When rhombohedral NaBiHf2O6 (R3) is calculated with r2SCAN meta-GGA, the atomic volume is 13.4 A^3/atom.

We ran PET-OMAD-S (machine-learned potential) on hexagonal ZrNiCu (P-62m) and found that its atomic volume is 14.5 A^3/atom.

We ran PBE+D3(BJ) on rhombohedral AlB5N6 (R32) (+2% biaxial strain parallel to (0001)) and found that its atomic volume is 9.9 A^3/atom.

We ran DFT (PBE) on rhombohedral Mo4S7Se (R3m) and found that its atomic volume is 18.8 A^3/atom.